{"formula": "bond-breaking step AlH(CH3)2I* → AlH(CH3)I* + CH3* on η2-CuAl(001) (b < c < a) terminated in Al/Cu", "xc": "rev-vdW-DF2", "remark": "the saddle is mainly another motion than the bond's breaking", "Al-C bond length in the transition state (breaking bond) [Å]": 3.35, "TS imaginary mode frequency with a frozen slab (absolute value) [cm⁻¹]": 27, "net charge on the adsorbate at the saddle point (Bader partitioning) [e]": -0.82, "ΔZPE‡ (forward) [eV]": -0.02}